According to DFT-r2SCAN, an In atom (bonded to 5 O at 2.04 to 2.40 Å) in a-InGaZnO<sub>4</sub> cooled at a rate of 3 × 10¹² K/s (defect-free, melt-quenched sample 4) (remark: such values missed their lab check, which had only other elements; a learned potential made the glass) has a quadrupole coupling C_Q of ¹¹⁵In of -193 MHz and a field-gradient asymmetry η of 0.65.